r2SCAN meta-GGA run on substitutional La on the Ta site in amorphous Ru37Ta37N26, unweighted average over sites (remark: not checked against measurements; a learned potential made the glass; some hops don't start from their lowest state; only 1 site gave a value; sites were chosen for an easy hop of the host's atom) finished: vacancy binding energy, E_b, with a neighbouring Ta vacancy (positive if attractive) = 0.27 eV, migration energy for exchange with a neighbouring Ta vacancy = 0.22 eV, vacancy-mechanism activation energy referenced to Ta self-diffusion, ΔE_m − E_b with E_b positive for attraction = -1.52 eV
PBEsol on r2SCAN geometries run on substitutional In on the Ta site in amorphous Ni50Ta50, unweighted average over sites (remark: not checked against measurements; a learned potential made the glass; only 2 sites gave a value; sites were chosen for an easy hop of the host's atom) finished: vacancy binding energy, E_b, with a neighbouring Ta vacancy (positive if attractive) = 0.57 eV, migration energy for exchange with a neighbouring Ta vacancy = 0.10 eV
RPBE on r2SCAN geometries run on P on Ta's site in amorphous Ta50Si20N30, mean over sites (remark: not checked against measurements; a learned potential made the glass; some hops don't start from their lowest state; some hops differ from the host atom's; only 2 sites gave a value; sites were chosen for an easy hop of the host's atom) finished: vacancy binding energy, E_b, with a neighbouring Ta vacancy (positive if attractive) = 0.09 eV, vacancy-mechanism activation energy referenced to Ta self-diffusion, ΔE_m − E_b with E_b positive for attraction = -1.54 eV
PBEsol on r2SCAN geometries run on Y on Ta's site in amorphous Ta75Si25, mean over sites (remark: not checked against measurements; a learned potential made the glass; only 1 site gave a value; sites were chosen for an easy hop of the host's atom) finished: vacancy binding energy, E_b, with a neighbouring Ta vacancy (positive if attractive) = 0.92 eV, migration energy for exchange with a neighbouring Ta vacancy = 0.35 eV, vacancy-mechanism activation energy referenced to Ta self-diffusion, ΔE_m − E_b with E_b positive for attraction = -1.33 eV
r2SCAN meta-GGA run on K on Ta's site in amorphous TaB2, mean over sites (remark: not checked against measurements; a learned potential made the glass; some hops differ from the host atom's; only 2 sites gave a value; sites were chosen for an easy hop of the host's atom) finished: vacancy binding energy, E_b, with a neighbouring Ta vacancy (positive if attractive) = 0.40 eV, vacancy-mechanism activation energy referenced to Ta self-diffusion, ΔE_m − E_b with E_b positive for attraction = -1.67 eV
RPBE on r2SCAN geometries run on substitutional B on the Ta site in amorphous Ta4N, unweighted average over sites (remark: not checked against measurements; a learned potential made the glass; some hops differ from the host atom's; sites were chosen for an easy hop of the host's atom) finished: vacancy binding energy, E_b, with a neighbouring Ta vacancy (positive if attractive) = -0.53 eV, vacancy-mechanism activation energy referenced to Ta self-diffusion, ΔE_m − E_b with E_b positive for attraction = 0.79 eV